Simulation summary

GGA-PBEsol run on Co (P63/mmc), cleavage through a sheet of interstitial F in the (0001) plane, 4.78 F per nm² or 1 per 4 primitive cells of the plane, neutral cell, cut between atomic planes 1.98 Å apart (remark: not checked against measurements) finished: segregation energy per F atom from the bulk to the relaxed fracture surface (negative for an embrittler) = -5.09 eV, relative change in relaxed work of separation with respect to the pure crystal = -76.9 %, relaxed work of separation W_sep (both surfaces combined) = 1.172 J m⁻²
RPBE on rescaled r²SCAN geometries run on MoSi2 (I4/mmm, #139), (001) cleavage through a layer of substitutional F on Si sites, C11b structure with 2.44 F atoms per nm² (equivalently 1 per 4 2D primitive cells), neutral cell, separation between planes 1.33 Å apart, both cleavage faces terminated by Si (remark: not checked against measurements) finished: segregation energy per F atom from the bulk to the relaxed fracture surface (negative for an embrittler) = -3.09 eV, relative change in relaxed work of separation with respect to the pure crystal = -27.3 %, relaxed work of separation W_sep (both surfaces combined) = 3.16 J m⁻²